First-principles data

r²SCAN gives the (11-23) surface of CaIr3Si7 in R-3c (ending in Ca over Si and, on the other side, ending in Si over Si and 2 Si) a surface energy γ̄ (mean of top and bottom surfaces) of 1.43 J/m2 and an isotropic part of the mean tensile surface stress of 2.2 N/m.

r2SCAN+rVV10 gives the (110) face of MgCu2GeTe4 in #121 (top layer MgGeTe2, then Te and, on the other side, top layer Te, then 2 Cu) a surface energy γ̄ (mean of top and bottom surfaces) of 0.55 J/m2 and an isotropic part of the mean tensile surface stress of 0.6 N/m.

r²SCAN gives the (10-10) face of SnAgLu in #189 (top layer Ag, then Sn and, on the other side, top layer SnAgLu, then Ag) a surface energy γ̄ (mean of top and bottom surfaces) of 1.25 J/m2 and an isotropic part of the mean tensile surface stress of 1.1 N/m.

r²SCAN predicts that the (100) face of Ga4In3Sr11 in #225 (top layer 4 Sr, then 4 Sr and 4 Ga and, on the other side, top layer Sr6In4, then 4 Sr) has a surface energy γ̄ (mean of top and bottom surfaces) of 0.53 J/m2 and an isotropic part of the mean tensile surface stress of 0.5 N/m.

r²SCAN gives the (100) face of Cu3Au-type ZnPt3 (top layer PtZn, then 2 Pt and, on the other side, top layer 2 Pt, then PtZn) a surface energy γ̄ (mean of top and bottom surfaces) of 1.89 J/m2 and an isotropic part of the mean tensile surface stress of 3.0 N/m.

r²SCAN gives the (001) face of Mn3Ba2As2O2 in #139 (top layer As, then 2 Mn and, on the other side, top layer Ba, then MnO2) a surface energy γ̄ (mean of top and bottom surfaces) of 1.14 J/m2 and an isotropic part of the mean tensile surface stress of 0.3 N/m.

r²SCAN gives the (010) face of Y3Ge7 in #65 (top layer half a layer of Ge, then Y and, on the other side, top layer half a layer of Ge, then YGe) a surface energy γ̄ (mean of top and bottom surfaces) of 0.80 J/m2 and an isotropic part of the mean tensile surface stress of 1.6 N/m.

r²SCAN predicts that the (10-1) face of Pd4TiZr2As4 in #6 (top layer As, then Pd and, on the other side, top layer Pd, then Pd, As, Pd and Ti) has a surface energy γ̄ (mean of top and bottom surfaces) of 1.22 J/m2 and an isotropic part of the mean tensile surface stress of 0.8 N/m.

r²SCAN predicts that the (001) face of Ga2CuS4 in #111 (top layer Cu, then 2 S and, on the other side, top layer 2 S, then 2 Ga) has a surface energy γ̄ (mean of top and bottom surfaces) of 0.39 J/m2 and an isotropic part of the mean tensile surface stress of -0.2 N/m.

r²SCAN gives the (111) surface of Heusler Fe2TiSn in Fm-3m (ending in Fe over Sn and, on the other side, ending in Ti over Fe) a surface energy γ̄ (mean of top and bottom surfaces) of 1.93 J/m2 and an isotropic part of the mean tensile surface stress of -0.4 N/m.

r2SCAN+rVV10 gives the (100) surface of HgCd3Se4 in P-43m (ending in Hg (out of HgCd) over 2 Se and, on the other side, ending in Cd (out of HgCd) over 2 Se) a surface energy γ̄ (mean of top and bottom surfaces) of 0.42 J/m2 and an isotropic part of the mean tensile surface stress of 0.2 N/m.

r²SCAN predicts that the (10-11) face of Al2Cr3TiC2 in #156 (top layer Al, then Cr and C and, on the other side, top layer Ti, then C) has a surface energy γ̄ (mean of top and bottom surfaces) of 2.08 J/m2 and an isotropic part of the mean tensile surface stress of 1.3 N/m.

r²SCAN predicts that the (010) face of Al6Sr2O11 in #58 (top layer SrO2, then Sr and, on the other side, top layer O, then Al2O2) has a surface energy γ̄ (mean of top and bottom surfaces) of 1.61 J/m2, an occupied surface-state level above the bulk VBM of 0.16 eV, an energy separation of unfilled surface states below the conduction-band bottom of 1.08 eV and an isotropic part of the mean tensile surface stress of 0.0 N/m.

r²SCAN gives the (20-1) face of V4As3 in #12 (top layer V, then VAs and, on the other side, top layer VAs, then VAs2) a surface energy γ̄ (mean of top and bottom surfaces) of 1.41 J/m2 and an isotropic part of the mean tensile surface stress of 0.5 N/m.

r²SCAN predicts that the (100) face of IrCoHfSc in #216 (top layer ScHf, then CoIr and, on the other side, top layer CoIr, then ScHf) has a surface energy γ̄ (mean of top and bottom surfaces) of 2.56 J/m2 and an isotropic part of the mean tensile surface stress of 1.5 N/m.

r²SCAN gives the (10-11) surface of Ni31Si12 in P321 (ending in Ni (out of NiSi) over Si and, on the other side, ending in Si (out of NiSi) over Ni) a surface energy γ̄ (mean of top and bottom surfaces) of 2.29 J/m2 and an isotropic part of the mean tensile surface stress of 2.3 N/m.

r²SCAN predicts that the (110) face of GaZn2O2N in #36 (top layer ZnGaON, then ZnGaON and, on the other side, top layer ZnO, then ZnO) has a surface energy γ̄ (mean of top and bottom surfaces) of 1.29 J/m2, an occupied surface-state level above the bulk VBM of 0.13 eV and an isotropic part of the mean tensile surface stress of -0.8 N/m.

r2SCAN+rVV10 predicts that the (110) surface of Hg2CdS3 in Cmc21 (ending in HgCdS2 over HgCdS2 and, on the other side, ending in Hg2S2 over HgCdS2) has a surface energy γ̄ (mean of top and bottom surfaces) of 0.36 J/m2 and an isotropic part of the mean tensile surface stress of 0.2 N/m.

r²SCAN gives the (103) face of SnBeCu2Se4 in #82 (top layer Se, then Be and, on the other side, top layer Sn, then Se) a surface energy γ̄ (mean of top and bottom surfaces) of 0.55 J/m2 and an isotropic part of the mean tensile surface stress of 0.7 N/m.

r2SCAN+rVV10 predicts that the (102) face of V3NbO10 in #115 (top layer 2 O (out of NbO3), then V (out of VO), O, VO (out of VO3) and 2 O and, on the other side, top layer 2 O (out of VO3), then V, O (out of VO), NbO (out of NbO3) and 2 O) has a surface energy γ̄ (mean of top and bottom surfaces) of 0.34 J/m2 and an isotropic part of the mean tensile surface stress of 0.9 N/m.

r²SCAN gives the (100) surface of Ge5Si11 in Cm (ending in GeSi3 over Ge2Si2, GeSi3 and GeSi3 and, on the other side, ending in Ge2Si2 over GeSi3 and GeSi3) a surface energy γ̄ (mean of top and bottom surfaces) of 1.39 J/m2, an energy separation of unfilled surface states below the conduction-band bottom of 0.55 eV and an isotropic part of the mean tensile surface stress of 1.3 N/m.

r2SCAN+rVV10 gives the (001) face of Al4InAgSe8 in #5 (top layer AgAlSe2, then AlSe and, on the other side, top layer AlSe, then Se) a surface energy γ̄ (mean of top and bottom surfaces) of 0.62 J/m2, an occupied surface-state level above the bulk VBM of 0.29 eV and an isotropic part of the mean tensile surface stress of 0.3 N/m.

r2SCAN+rVV10 predicts that the (110) surface of Cu2HgSiTe3S in Cm (ending in half a plane of Hg over Te) has a surface energy γ̄ (mean of top and bottom surfaces) of 0.48 J/m2 and an isotropic part of the mean tensile surface stress of 0.2 N/m.

r²SCAN predicts that the (100) face of L10 manganese aluminum (top layer Mn, then Al and, on the other side, top layer Al, then Mn) has a surface energy γ̄ (mean of top and bottom surfaces) of 1.87 J/m2 and an isotropic part of the mean tensile surface stress of 1.2 N/m.